DFT results

| Formula | Symmetry | Case | Functional | Result |
|---|---|---|---|---|
| Bi$_{4}$InSe$_{7}$ | P-3m1 | start: PBEsol | G₀W₀@PBEsol | quasiparticle weight Z at the Fermi level by G0W0 from PBEsol 0.718; narrowing of the bands at the Fermi level by G0W0 from PBEsol -19 %; occupied bandwidth by G0W0 from PBEsol 6.49 eV |
| Pb$_{11}$Ta$_{5}$O$_{26}$ | C2/m | start: PBEsol | G₀W₀@PBEsol | quasiparticle weight Z at the Fermi level by G0W0 from PBEsol 0.67; occupied bandwidth by G0W0 from PBEsol 0.67 eV |